Simulation summary

r2SCAN meta-GGA gives monoclinic LaBrClI [Pm, monoclinic] (+2.25% [100]/[010] shear strain) a strain energy Es of 1.080 meV per atom and a shear stress component of 0.475 GPa.